Calculated properties

Formula; Space group; Case; Functional; Result
MgRhZn intermetallic; Amm2; +1% biaxial strain in the (100) plane; PET-OMAD-S (machine-learned potential); lowest ω_opt(Γ) (< 0 if imaginary) 75.17 cm⁻¹
ordered Rb2Se0.5Te0.5; R-3m; -; r2SCAN; E_f -1.23 eV atom⁻¹
Bi2O2Te (bismuth oxytelluride); I4/mmm; -; PET-MAD-S 1.6 (machine-learned potential); lowest ω_opt(Γ) (< 0 if imaginary) 33.16 cm⁻¹
Si2GeO6; Cm; -; r2SCAN; "mean Ge–neighbor distance (6 nearest neighbors) 1.873 Å; mean Si–neighbor distance (6 nearest neighbors) 1.794 Å"